Calculations on a defect pair of Hf-site Al and Hf-site Zr in monoclinic HfO₂ (P2₁/c) (charge 0, spin 1/2, about C1 symmetry, nucleus: Hf with 7 O at 2.04 to 2.29 Å, 2.29 Å from the atom with the most spin) with PBEsol on HSE06 geometries (remark: a lower, rearranged state exists) yield a net spin on the atom (in its Voronoi cell) of -0.010 electrons.